DFT results

DFT-PBE gives the (11-20) surface of InBNP (P3m1) (8.4 Å film) a mean nearest-neighbor separation of 1.770 Å, a height difference between the highest and lowest nuclei in the film of 6.934 Å and a shortest interatomic distance of 1.391 Å.
DFT-PBE predicts that the (0 0 1) body-centered tetragonal indium surface (11.4 Å thick) has a mean nearest-neighbor separation of 3.403 Å and a height difference between the highest and lowest nuclei in the film of 9.467 Å.
DFT-PBE gives the (0001) hcp copper surface (P6₃/mmc) (6.4 Å thick) a mean nearest-neighbor separation of 2.559 Å, a height difference between the highest and lowest nuclei in the film of 4.174 Å and a shortest interatomic distance of 2.559 Å.
DFT-r2SCAN predicts that the (1 0 0) tetragonal NbO₄Ti surface (I4̄m2) (3.9 Å thick) has a mean nearest-neighbor separation of 1.876 Å, a height difference between the highest and lowest nuclei in the film of 2.352 Å and a shortest interatomic distance of 1.798 Å.